UPt2Ge2 (P4/nmm): theory against experiment

Lattice constant c: measured: 9.752 Å (CaBe2Ge2 type) | calculated: PBEsol 9.97 Å
Lattice constant a: measured: 4.33 Å (CaBe2Ge2 type) | calculated: PBEsol 4.255 Å
Band gap: measured: 0 eV (CaBe2Ge2 type, a metal, no gap) | calculated: LDA+SOC 0.00 eV; HSE06 0.00 eV; PBEsol 0.00 eV; r2SCAN 0.00 eV; LDA 0.00 eV; PBEsol+SOC 0.00 eV; MS-B86bl 0.00 eV